According to r²SCAN+rVV10, the reaction MoOCl4 → MoOCl3* + Cl* on amorphous TiO2 surface with an OH density of 4.1 nm⁻² (1.46 nm² supercell) (remark: one patch of a glass that a learned potential made) has an interatomic distance across the newly formed Mo–O bond in the relaxed product of 1.99 Å and an interatomic distance across the newly formed Cl–Ti bond in the relaxed product of 2.38 Å. According to r²SCAN+rVV10, the reaction O-H* + MoO2Cl2 → O-MoO2Cl* + HCl (first ligand exchange) on hydroxylated m-HfO2(001) with 7.6 bridging OH groups per nm² (1.06 nm² surface cell) has an interatomic distance of the newly created Mo-O bond in the reaction product of 2.23 Å. At the r²SCAN+rVV10 level, the reaction O-H* + Mo(NtBu)2(NMe2)2 → O-Mo(NtBu)2(NMe2)* + HNMe2 (Mo(NtBu)2(NMe2)2 = bis(tert-butylimido)bis(dimethylamido)molybdenum) on methylated amorphous SiO2 with 2.8 Si-CH3/nm² and 1.4 OH/nm² (model of SiOCH) (1.45 nm² supercell) (remark: one patch of a glass that a learned potential made; the slab may have a lower form) shows an interatomic distance across the newly formed Mo–O bond in the relaxed product of 1.95 Å. According to r²SCAN+rVV10, the reaction O-H* + MoCl5 → O-MoCl4* + HCl on amorphous Al2O3 surface with an OH density of 7.2 nm⁻² (1.11 nm² supercell) (remark: one patch of a glass that a learned potential made; other bonds change too; the slab has a lower form) has an interatomic distance across the newly formed Mo–O bond in the relaxed product of 1.71 Å. According to r²SCAN+rVV10, the reaction Mo(CO)6 → Mo(CO)5* + CO on amorphous InGaZnO4 with 6.9 OH per nm² (1.16 nm² cell) (remark: one patch of a glass that a learned potential made; the slab has a lower form) has an interatomic distance across the newly formed Mo–O bond in the relaxed product of 2.27 Å. At the r²SCAN+rVV10 level, the reaction Mo(CO)6 → Mo(CO)5* + CO on amorphous Ta2O5 surface with an OH density of 4.7 nm⁻² (1.27 nm² supercell) (remark: one patch of a glass that a learned potential made; the slab has a lower form) shows an interatomic distance across the newly formed Mo–O bond in the relaxed product of 2.27 Å. At the r²SCAN+rVV10 level, the reaction O-H* + MoCp2H2 → O-MoH2(C5H5)* + CpH (MoCp2H2 = bis(cyclopentadienyl)dihydridomolybdenum) on OH-terminated a-WO3 (4.1 OH/nm²) as a model for tungsten native oxide (1.46 nm² supercell) (remark: one patch of a glass that a learned potential made) shows an interatomic distance across the newly formed Mo–O bond in the relaxed product of 1.87 Å. At the r²SCAN+rVV10 level, the reaction MoO2Br2 → MoO2Br* + Br* (with one of the surface's OH pulled off it and onto the Mo) on Cu2O(100) slab with 5.6 bridge-bonded OH per nm² (native Cu oxide model) (1.43 nm² supercell) shows an interatomic distance across the newly formed Mo–O bond in the relaxed product of 1.87 Å and an interatomic distance across the newly formed Br–Cu bond in the relaxed product of 2.30 Å. At the r²SCAN+rVV10 level, the reaction MoO2Cl2 → MoO2Cl* + Cl* on OH-covered wurtzite CoO(0001) (5.7 bridging OH/nm²) as a model for the native oxide on Co (1.40 nm² supercell) (remark: other bonds change too) shows an interatomic distance across the newly formed Mo–O bond in the relaxed product of 1.76 Å and an interatomic distance across the newly formed Cl–Co bond in the relaxed product of 2.26 Å. According to r²SCAN+rVV10, the reaction O-H* + MoO2Cl2 → O-MoO2Cl* + HCl (first ligand exchange) on Si(100)-(2×1) with OH-Si-Si-H dimers, all oriented the same way along the row (1.18 nm² surface cell) has an interatomic distance of the newly created Mo-O bond in the reaction product of 1.86 Å. At the r²SCAN+rVV10 level, the reaction O-H* + MoO2Cl2 → O-MoO2Cl* + HCl (first ligand exchange) on hydroxyl-terminated hexagonal La2O3(0001) with a surface OH density of 10.0 nm⁻² (1.20 nm² surface cell) shows an interatomic distance of the newly created Mo-O bond in the reaction product of 1.76 Å. According to r²SCAN+rVV10, the reaction O-H* + MoCl5 → O-MoCl4* + HCl on OH-terminated 4H-SiC(0001) (one OH per surface Si atom) (0.98 nm² supercell) (remark: on the hexagonally stacked one of this polytype's two terraces) has an interatomic distance across the newly formed Mo–O bond in the relaxed product of 1.81 Å. At the r²SCAN+rVV10 level, the reaction MoO2(acac)2 → MoO2(acac)* + acac* (with further changes of bonds; MoO2(acac)2 = bis(acetylacetonato)dioxomolybdenum) on a-MoO3 surface (4.1 OH nm⁻²) representing the native oxide of molybdenum (1.46 nm² supercell) (remark: crowded by its periodic images; one patch of a glass that a learned potential made; other bonds change too) shows a length of the new Mo-O bond in the product (shorter of two) of 1.93 Å and a length of the new Mo-O bond in the product (longer of two) of 1.93 Å. At the r²SCAN+rVV10 level, the reaction O-H* + MoO2Cl2 → O-MoO2Cl* + HCl (first ligand exchange) on hydroxylated bixbyite Y2O3(111) with 3.1×10¹⁴ cm⁻² bridging OH groups (1.94 nm² surface cell) shows an interatomic distance of the newly created Mo-O bond in the reaction product of 1.75 Å.